Computed values

1. LiBiPo2(21-34) in R-3m: r2SCAN+rVV10 surface energy 0.44 J m⁻²
2. BiFe2AsO6 in Cmc21: r2SCAN+U density ρ 6.07 g/cm3, E_hull (compound itself excluded from the hull) 82 meV per atom
3. TaNb4Ni4P4 in I4/m: PBEsol+DMFT at 600 K with a fixed double counting, paramagnetic E_g (DMFT, paramagnetic) 0.0 eV, DMFT mass enhancement 1/Z 1.17, Sommerfeld coefficient γ per formula unit from DMFT 13.6 mJ/(mol K²), largest unscreened (instantaneous) local moment along one axis within DMFT 1.71 μB, DMFT long-time local moment along one axis in the paramagnetic state, maximum over sites 0.07 μB
4. ScMoSbO6 in P-1: r²SCAN volume per atom 12.9 Å3/atom
5. Cs2ZnSb2Te5 in P21/m: HSEsol calculated smallest direct band-gap energy E_g,dir 1.21 eV, calculated fundamental gap including spin–orbit effects 0.93 eV, density ρ 5.44 g/cm3, E_hull (compound itself excluded from the hull) 13 meV per atom
6. antifluorite Rb2O in Fm-3m: r²SCAN density ρ 4.04 g/cm3, E_hull (compound itself excluded from the hull) -129 meV per atom, atomisation energy per atom 2.50 eV per atom; vs experimental value: density 4 g/cm³, cohesive energy 2.58 eV per atom (heats of formation)
7. Ti2RuO7 in Cm: r2SCAN+rVV10 volume per atom 11.0 Å3/atom
8. Os2TaAl in P-3m1: r²SCAN volume per atom 14.8 Å3/atom
9. YRhZnSi in Pna21: r²SCAN magnetic moment 0.00 μ_B/atom
10. HfFe in Cmcm: r²SCAN magnetic moment 0.00 μ_B/atom
11. Cr6Ru in P21/m: r²SCAN volume per atom 13.2 Å3/atom
12. YNb3C3 in C2/m: r²SCAN volume per atom 14.0 Å3/atom
13. ScInSe3 in P63mc: r2SCAN+rVV10 magnetic moment 0.00 μ_B/atom
14. Cs6Ba2CaI12 in R-3: r²SCAN volume per atom 52.1 Å3/atom
15. Zn3Co2MnO6 in Pm: r2SCAN+U heat of formation -1.58 eV per atom
16. Zr3TaMo2B2CN3 in Amm2: r²SCAN volume per atom 11.3 Å3/atom
17. ThMn4C4 in I4/m: r²SCAN volume per atom 11.5 Å3/atom
18. YTi7O12 in C2/c: r2SCAN+U density ρ 4.45 g/cm3, E_hull (compound itself excluded from the hull) 41 meV per atom
19. Lu3CuO6 in Ibca: r2SCAN+U volume per atom 12.8 Å3/atom
20. Mn3InGaAs4 in P3m1: r2SCAN+rVV10 volume per atom 21.9 Å3/atom
21. Pd2InSi in P21/m: r²SCAN magnetic moment 0.00 μ_B/atom
22. Ba2Sm2Mn4O11 in P2: r²SCAN heat of formation -2.78 eV per atom
23. AgCu2SbS4 in I-42m: r2SCAN+rVV10 calculated bandgap energy 0.00 eV
24. Mg2CrO4(2 1 1) in Fd-3m: r²SCAN surface energy 1.58 J m⁻²